Computed values

BaHOBr (Pnma), (010) surface plane, d_slab = 6.5 Å by HSE06 hybrid DFT => ionization energy 6.56 eV
RhAsS (Pca2_1), (010) surface plane, d_slab = 17.3 Å by HISS => ionization energy 5.57 eV